## In8SnPb [C2/m]
rev-vdW-DF2 results
remark: doubtful: it includes the strain energy of another functional's geometry
mixing energy relative to In₄Sn and In₄Pb in the C2/m structure: 1.115 meV atom⁻¹